DFT results

LaSmGaAlO6 (space group Pc), (012) surface
functional: DFT (r2SCAN)
surface energy per unit area: 1.49 J m⁻²

tetragonal AuMo2Ti(100) surface (space group P4_2/mmc, No. 131)
functional: DFT (r2SCAN)
surface energy per unit area: 2.48 J m⁻²

V2O5 (space group P4/n)
functional: r2SCAN+U
rigidity modulus: 31 GPa
Young's modulus: 69 GPa

tetragonal Ni4H3(112) surface (space group I4/mmm, No. 139)
functional: RPBE
CO adsorption energy (RPBE): -1.39 eV

triclinic Ba6Mn5V2O42P11 (space group P1, No. 1)
functional: r2SCAN+U
ΔEf: -2.79 eV atom⁻¹

rhombohedral Ti5Al2N3 (space group R-3m, No. 166), neutral missing aluminum atom
functional: DFT (r2SCAN)
change in total cell magnetization due to one vacancy: 2.09 μB

orthorhombic AlLuCaO4 (space group Pnma, No. 62)
functional: r2SCAN+U, at the ground state's structure
predicted Ce³⁺ 5d level position below the host CBM: 0.99 eV

KPtIn (space group P21/c)
functional: r2SCAN+rVV10
net spin moment: 0.00 μB per atom